{"compound": "am-HfO2 with a surface OH concentration of 6.7 per nm²", "system": "surface Hf atom (bonded to 6 O, and to N of the adsorbate; 3.8 Å below the adsorbate-free surface's top heavy atom) beside intact adsorbed benzotriazole, θ = 0.84 nm⁻²", "method": "r2SCAN ΔSCF on r2SCAN+rVV10 geometries", "remark": "its lab check passed, but had no case like this; one small patch, and a learned potential made the glass; less sure for a transition metal in a compound", "Hf 4f7/2 BE shift from the substrate signal [eV]": -0.25, "initial-state part of BE(Hf 4f7/2) − BE(substrate Hf 4f7/2) [eV]": -0.29, "final-state (screening) contribution to the Hf 4f7/2 binding energy shift from the substrate line [eV]": 0.04}